Calculated properties

GGA-PBEsol run on Si(100)-(2×1), with one H on each dimer atom, band of the rock of CH3 bonded to Si (the highest in wavenumber of 3 such; 3 modes per cell) at the reacting site after the step Si-H* + SiMe3(NMe2) → Si-SiMe3* + HNMe2, 1.2 nm² cell (remark: not checked against measurements; the product may have lower forms; rough, from few k-points) finished: infrared intensity (per cell, summed over both in-plane directions) = 260 km/mol